DFT results

Compound  Symmetry  Case  Functional  Remark  Result
Hf$_2$MoRu (110)  P4/mmm  thickness t = 6.8 Å  PET-OMat-S (machine-learned potential)  -  surface formation energy 2.1 J m-2
HfTaAu (100)  P4/nmm  thickness t = 5.1 Å  mBEEF  -  average DOS within approximately ±0.2 eV of the Fermi level 1.037 states/eV per atom
La$_2$MnZnN  P4/mmm  $\mathrm{V_{N}}^{0}$, 30-atom supercell  r2SCAN  -  average DOS within approximately ±0.4 eV of the Fermi level 0.605 states/eV per atom; net spin magnetisation per cell 0.001 μ_B; highest spin magnetic moment among all atomic sites 3.528 μ_B
Ta2Nb  I4/mmm  (100) surface, 9.8 Å film  HISS+SOC  doubtful: it includes the strain energy of another functional's geometry  surface formation energy 2.6 J m-2